{"formula": "NiBa2Te4O10Cl2", "sg": "P-1, No. 2", "xc": "HSE06", "computed largest Eg near the Fermi energy [eV]": 4.439, "computed occupied-unoccupied gap [eV]": 4.439, "largest local magnetic moment (spin contribution) [μB]": 1.721}
{"formula": "Zn2K2Rb2SiGe", "sg": "Amm2, No. 38", "xc": "SevenNet-0+D3(BJ) (machine-learned potential)", "ΔHf [eV per atom]": -0.1}
{"formula": "NbHf2TiO8", "sg": "Cmmm, No. 65", "xc": "optB88-vdW", "net magnetization [μB per atom]": 0.1}
{"formula": "InZrTe", "sg": "I4/mmm, No. 139", "case": "(100) face, 4.0 Å thick film", "xc": "r2SCAN+SOC", "remark": "doubtful: it includes the strain energy of another functional's geometry", "γ_surf [J/m²]": 0.8}